Within G0W0@ωB97X-D3(BJ)//ωB97X-D3(BJ), gaseous As(NEt2)2(OH) (name: bis(diethylamino)(hydroxy)arsine) (remark: not checked against measurements) is found to have a binding energy of occupied level 21 counted down from the HOMO, degenerate levels counted once of 20.2 eV, a binding energy of occupied level 22 counted down from the HOMO, degenerate levels counted once of 20.8 eV, a binding energy of occupied level 23 counted down from the HOMO, degenerate levels counted once of 23.1 eV, a binding energy of occupied level 24 counted down from the HOMO, degenerate levels counted once of 24.3 eV, a binding energy of occupied level 25 counted down from the HOMO, degenerate levels counted once of 27.6 eV and a binding energy of occupied level 26 counted down from the HOMO, degenerate levels counted once of 30.4 eV.

gaseous Si(OH)(OtBu)3 (name: tris(tert-butoxy)(hydroxy)silane) was studied in G0W0@ωB97X-D3(BJ)//ωB97X-D3(BJ) (remark: not checked against measurements), where its binding energy of occupied level 21 counted down from the HOMO, degenerate levels counted once equals 22.3 eV, its binding energy of occupied level 22 counted down from the HOMO, degenerate levels counted once equals 25.0 eV, its binding energy of occupied level 23 counted down from the HOMO, degenerate levels counted once equals 30.6 eV and its binding energy of occupied level 24 counted down from the HOMO, degenerate levels counted once equals 31.6 eV.